DFT results

Crystal	Case	Functional	Remark	Mean cation Bader charge q_Bader in cation plane 1 [e]	Mean cation Bader charge q_Bader in cation plane 2 [e]	Mean cation Bader charge q_Bader in cation plane 3 [e]	Mean cation Bader charge q_Bader in cation plane 4 [e]	Mean cation Bader charge q_Bader in cation plane 5 [e]	Mean cation Bader charge q_Bader in cation plane 6 [e]
a shorted capacitor of polar (Pca21) Hf0.5Zr0.5O2 (001) between W(110) electrodes	8 cation planes thick, ordered alloy, at +1% biaxial strain, bcc W strained to fit the film, abrupt single-domain model, polarization counted from cubic fluorite, planes counted from the interface that the polarization points away from	r²SCAN+rVV10	not checked against measurements	2.44	2.67	2.67	2.67	2.67	2.67
tetragonal (P4mm) PbTiO3(001) sandwiched between short-circuited Pt(001) electrodes	17 cation planes thick, ending in TiO2, fcc Pt strained to fit the film, abrupt single-domain model, with Zr in place of all the outermost cations at its top interface, polarized toward the top interface, planes counted from the interface that the polarization points away from	r²SCAN+rVV10	not checked against measurements	2.23	1.43	2.28	1.42	2.28	1.42
orthorhombic (Pca2_1) Hf0.5Zr0.5O2(001) ferroelectric capacitor with Mo(110) electrodes at zero bias	8 cation planes thick, ordered alloy, bcc Mo strained to fit the film, abrupt single-domain model, polarization counted from cubic fluorite, planes counted from the interface that the polarization points away from	r²SCAN+rVV10	not checked against measurements	2.45	2.67	2.67	2.67	2.67	2.67
wurtzite-phase Al0.67Sc0.33N(0001) layer between two aluminum (111) contacts held at the same potential	8 cation planes thick, ordered alloy with zigzag chains of the rarer cation, fcc Al strained to fit the film, abrupt single-domain model, with 1 N added for each outermost cation at its top interface, polarized away from the top interface, planes counted from the interface that the polarization points away from	r²SCAN+rVV10	not checked against measurements; an electrode reconstructed	2.24	2.23	2.23	2.23	2.23	2.23
tetragonal-phase (P4mm) BaTiO3(001) with RuO2-terminated SrRuO3(001) top and bottom contacts shorted together	17 cation planes thick, ending in BaO, cubic perovskite SrRuO3 strained to fit the film, abrupt single-domain model, with Sr in place of all the outermost cations at its top interface, polarized away from the top interface, planes counted from the interface that the polarization points away from	r²SCAN+rVV10	not checked against measurements	1.63	2.30	1.56	2.30	1.56	2.30
ferroelectric Pca2_1 Hf0.5Zr0.5O2(001) film sandwiched between N-terminated NbN(111) electrodes under short-circuit conditions	8 cation planes thick, ordered alloy, rock-salt NbN strained to fit the film, abrupt single-domain model, polarization counted from cubic fluorite, planes counted from the interface that the polarization points away from	r²SCAN+rVV10	not checked against measurements; an electrode reconstructed	2.62	2.66	2.66	2.66	2.67	2.67
ferroelectric Pca2_1 Hf0.5Zr0.5O2(001) film sandwiched between Ti-terminated TiN(111) electrodes under short-circuit conditions	8 cation planes thick, ordered alloy, rock-salt TiN strained to fit the film, abrupt single-domain model, polarization counted from cubic fluorite, polarized from bottom to top, with one O vacancy between cation planes 3 and 4 from the bottom, on a site that is fourfold in the bulk, one per 79 Å², neutral cell, planes counted from the interface that the polarization points away from	r²SCAN+rVV10	not checked against measurements; the film became distorted at an interface	2.19	2.67	2.55	2.59	2.67	2.63
tetragonal (P4mm) BaTiO3(001) sandwiched between short-circuited Pt(001) electrodes	16 cation planes thick, ending in TiO2 below and BaO above, fcc Pt strained to fit the film, abrupt single-domain model, polarized toward the top interface, planes counted from the interface that the polarization points away from	r²SCAN+rVV10	not checked against measurements	2.19	1.57	2.28	1.56	2.28	1.56
shorted ferroelectric capacitor with P4mm PbTiO3(001) meeting the terminal Co plane of CoAl(001) at both interfaces	17 cation layers, TiO2-terminated, CsCl-type CoAl strained to match the film, abrupt interfaces, single domain, layers numbered from the interface the polarization points away from	r²SCAN+rVV10	not checked against measurements	2.21	1.44	2.30	1.43	2.30	1.43
short-circuited Zr(0001)/wurtzite Al0.75Sc0.25N(0001)/Zr(0001) capacitor	8 cation planes thick, ordered alloy with zigzag chains of the rarer cation, hcp Zr strained to fit the film, single domain, planes counted from the interface that the polarization points away from	r²SCAN+rVV10	not checked against measurements; an interface reacted	1.18	2.26	2.26	2.27	2.26	2.27
tetragonal-phase (P4mm) PbTiO3(001) with SrO-terminated SrRuO3(001) top and bottom contacts shorted together	9 cation planes thick, ending in TiO2, cubic perovskite SrRuO3 strained to fit the film, abrupt single-domain model, polarity named as it started, planes counted from the interface that the polarization points away from	r²SCAN+rVV10	not checked against measurements; the film lost most of its polarization as it relaxed	2.32	1.44	2.33	1.44	2.33	1.44
a shorted capacitor of wurtzite Al0.67Sc0.33N (0001) between N-ended NbN(111) electrodes	8 cation planes thick, ordered alloy with zigzag chains of the rarer cation, rock-salt NbN strained to fit the film, abrupt single-domain model, planes counted from the interface that the polarization points away from	r²SCAN+rVV10	not checked against measurements; the electrode is strained by up to 5.0%; an electrode reconstructed	2.23	2.23	2.23	2.23	2.23	2.23